DFT results

amorphous Ti1O1.22N0.52 on GaN by dielectric-dependent PBE0 (remark: a learned potential made the glass) => computed insulator gap 3.086 eV
Al0.8La0.2O1.09N0.27 deposited on 4H-SiC by r²SCAN with hybrid band edges (remark: a learned potential made the glass; this method failed a lab check: barrier for electrons) => electron barrier 0.865 eV
Pm-3m NdZn(100) on Pnma YScO3(100) by r²SCAN+rVV10 with HSE06 band edges (remark: this method failed a lab check: a barrier's change between two metals on one substrate; 4f levels left out) => electron barrier 1.56 eV, hole barrier 4.74 eV
cubic CdS(110) on cubic GaAs(110) by r²SCAN+rVV10 with HSE06 band edges => valence offset (film less substrate) -1.43 eV